reaction Rh(EtCp)(cod)* → Rh(EtCp)* + cod* on Rh(111), cod: 1,5-cyclooctadiene by harmonic transition-state theory on optB88-vdW//rev-vdW-DF2 (remark: the same calculation in rev-vdW-DF2 missed its lab check on barriers; DFT didn't follow the whole path) -> log10 of the forward rate constant in s⁻¹ (200 °C) -1.1, log10 of the forward rate constant in s⁻¹ (300 °C) 1.4, log10 of the forward rate constant in s⁻¹ (400 °C) 3.2, log10 of the backward rate constant in s⁻¹ (300 °C, per site at unit coverages) -10.3, log10 of the reaction probability per collision from the gas (300 °C) -2.0